Calculated properties

When RhTaBaO₆ (P312, No. 149) is calculated with r2SCAN (remark: without LO-TO splitting), the highest zone-center phonon is 727 cm-1.
When InMnNb₂ (P4/mmm, No. 123) is calculated with PBEsol, the volume is 16.6 Å³/atom.
We ran HSE06 on TiBi₂SrO₆ (R3, No. 146) and found that its theoretical smallest direct gap is 4.168 eV and its hole mass (harmonic mean over directions) is 2.811 m_e.
We ran r2SCAN on LiK₂As (Cmcm, No. 63) (remark: without LO-TO splitting) and found that its highest zone-center phonon is 496 cm-1.
We ran r2SCAN on AlLu₄Mg₃ (P4/mmm, No. 123) (+1.2% isotropic strain within the (001) plane) and found that its lattice constant a is 3.690 Å, its lattice constant c is 14.53 Å, its density is 6.712 g/cm³, its mean distance to the nearest neighbour is 3.166 Å, its shortest distance from Mg to its first shell of neighbours is 3.203 Å and its longest distance from Mg to its first shell of neighbours is 3.732 Å.
When TiRu6Si5 (Cmmm) (+1% uniaxial strain along [010]) is calculated with r2SCAN, the longest distance from Ru to its first shell of neighbours is 3.029 Å and the mean transverse strain is -0.303 %.
When VSCl (C2/m, No. 12) (uniaxially strained by -2.4% along [010]) is calculated with r2SCAN+D3(BJ) (remark: doubtful: the average over energy may be far from the value at the Fermi level itself, and can even change the other way), the density of states within about 0.2 eV of the Fermi level is 0.642 states/eV per atom.
When BaIrPbO6 (P312) is calculated with r2SCAN, the volume is 16.6 Å³/atom.
We ran PET-MAD-S 1.6 (machine-learned potential) on PbHg2SSe2 (Cmc21) (remark: without LO-TO splitting) and found that its highest zone-center phonon is 254 cm-1.
When PtEu (P6₃/mmc, No. 194) is calculated with r2SCAN (remark: without LO-TO splitting), the highest zone-center phonon is 144 cm-1.
We ran PBEsol+DMFT on In₅CoY (P4/mmm, No. 123) (uniaxially strained by +1.6% along [001]) and found that its largest lasting moment of a d shell in the paramagnet is 0.129 μB, its largest instantaneous moment of a d shell is 1.390 μB and its mass enhancement of the quasiparticles is 1.178.
When Ge2MgS2Te (P-3m1) is calculated with MACE-MPA-0 (machine-learned potential), the shear modulus (Hill average) is 29.24 GPa, the Young's modulus (Hill average) is 75.80 GPa, the elastic constant C11 is 97.00 GPa, the elastic constant C12 is 38.84 GPa, the elastic constant C13 is 48.01 GPa and the elastic constant C33 is 94.89 GPa.